- gaseous Zr(NH2)2, name: diamidozirconium: ωB97M-V//ωB97X-D3(BJ) (remark: a ground state's spin is unsure; spin-contaminated; not a one-electron transition, so may not be a spectrum's first strong band) change in cation energy upon geometry optimization from the neutral structure -0.11 eV
- gaseous NiMe2, name: dimethylnickel: ωB97M-V//ωB97X-D3(BJ) (remark: a ground state's spin is unsure; spin-contaminated) change in cation energy upon geometry optimization from the neutral structure -1.14 eV
- gaseous Si(vinyl), name: vinylsilicon: ωB97M-V//ωB97X-D3(BJ) change in cation energy upon geometry optimization from the neutral structure -0.27 eV, anion energy change on optimisation from the neutral molecule's geometry -0.03 eV
- gaseous ScH(NHMe)2, name: hydridobis(methylamido)scandium: ωB97M-V//ωB97X-D3(BJ) energy change on relaxation and rearrangement of the cation after vertical ionization -2.24 eV
- gaseous Rh(thd), name: (2,2,6,6-tetramethyl-3,5-heptanedionato)rhodium: ωB97M-V//ωB97X-D3(BJ) (remark: a ground state's spin is unsure; spin-contaminated) change in cation energy upon geometry optimization from the neutral structure -0.15 eV, anion energy change on optimisation from the neutral molecule's geometry -0.20 eV
- gaseous Ti(SH)4, name: tetrakis(sulfanyl)titanium: ωB97M-V//ωB97X-D3(BJ) change in cation energy upon geometry optimization from the neutral structure -0.73 eV, anion energy change on optimisation from the neutral molecule's geometry -0.56 eV
- gaseous AuCl(PF3), name: chloro(trifluorophosphine)gold: ωB97M-V//ωB97X-D3(BJ) change in cation energy upon geometry optimization from the neutral structure -0.15 eV, anion energy change on optimisation from the neutral molecule's geometry -0.83 eV
- gaseous ZrHF, name: fluorohydridozirconium: ωB97M-V//ωB97X-D3(BJ) change in cation energy upon geometry optimization from the neutral structure -0.12 eV, anion energy change on optimisation from the neutral molecule's geometry -0.02 eV
- gaseous LuF, name: lutetium monofluoride: ωB97M-V//ωB97X-D3(BJ) change in cation energy upon geometry optimization from the neutral structure -0.04 eV
- gaseous Zr(SiCl3)Cl3, name: trichloro(trichlorosilyl)zirconium: ωB97M-V//ωB97X-D3(BJ) energy change on relaxation and rearrangement of the cation after vertical ionization -1.00 eV, anion energy change on optimisation from the neutral molecule's geometry -0.52 eV
- gaseous RuF3(NH2), name: amidotrifluororuthenium: ωB97M-V//ωB97X-D3(BJ) (remark: a ground state's spin is unsure; spin-contaminated) change in cation energy upon geometry optimization from the neutral structure -0.84 eV
- gaseous AlMe2(OMe), name: methoxodimethylaluminium: ωB97M-V//ωB97X-D3(BJ) change in cation energy upon geometry optimization from the neutral structure -0.71 eV
- gaseous As(vinyl)3, name: trivinylarsine: ωB97M-V//ωB97X-D3(BJ) change in cation energy upon geometry optimization from the neutral structure -0.76 eV
- gaseous Ir(CO)2(NO), name: dicarbonyl(nitrosyl)iridium: ωB97M-V//ωB97X-D3(BJ) change in cation energy upon geometry optimization from the neutral structure -0.63 eV, anion energy change on optimisation from the neutral molecule's geometry -0.20 eV
- gaseous Zn(OH)(dmap), name: (1-dimethylamino-2-propoxo)(hydroxo)zinc: ωB97M-V//ωB97X-D3(BJ) energy change on relaxation and rearrangement of the cation after vertical ionization -0.82 eV
- gaseous AsH(iPr), name: hydrido(isopropyl)arsenic: ωB97M-V//ωB97X-D3(BJ) energy change on relaxation and rearrangement of the cation after vertical ionization -0.58 eV, anion energy change on optimisation from the neutral molecule's geometry -0.05 eV
- gaseous Ru(EtCp)2, name: bis(ethylcyclopentadienyl)ruthenium: ωB97M-V//ωB97X-D3(BJ) change in cation energy upon geometry optimization from the neutral structure -0.20 eV
- gaseous SiCl3(NCO), name: trichloro(isocyanato)silane: ωB97M-V//ωB97X-D3(BJ) change in cation energy upon geometry optimization from the neutral structure -0.43 eV
- gaseous Al(AsH3), name: (arsine)aluminium: ωB97M-V//ωB97X-D3(BJ) change in cation energy upon geometry optimization from the neutral structure -0.14 eV, anion energy change on optimisation from the neutral molecule's geometry -0.09 eV
- gaseous CHI3, name: triiodomethane: ωB97M-V//ωB97X-D3(BJ) energy change on relaxation and rearrangement of the cation after vertical ionization -0.21 eV, anion energy change on optimisation from the neutral molecule's geometry -0.57 eV
- gaseous GeCpCl3, name: trichloro(cyclopentadienyl)germane: ωB97M-V//ωB97X-D3(BJ) change in cation energy upon geometry optimization from the neutral structure -0.34 eV, anion energy change on optimisation from the neutral molecule's geometry -1.21 eV
- gaseous MoF2, name: molybdenum difluoride: ωB97M-V//ωB97X-D3(BJ) change in cation energy upon geometry optimization from the neutral structure -0.18 eV
- gaseous BMe2(OSiH3), name: dimethyl(siloxy)borane: ωB97M-V//ωB97X-D3(BJ) change in cation energy upon geometry optimization from the neutral structure -0.81 eV
- gaseous Ge(dmamp), name: (1-dimethylamino-2-methyl-2-propoxo)germanium: ωB97M-V//ωB97X-D3(BJ) change in cation energy upon geometry optimization from the neutral structure -0.26 eV